Calculated properties

formula & space group & method & mean electron mass [m_e] \\
\hline
Hf3Ba4O10 & I4/mmm & OFR2 & 0.50 \\
ZnPb3Se4 & I-42m & HISS & 0.53 \\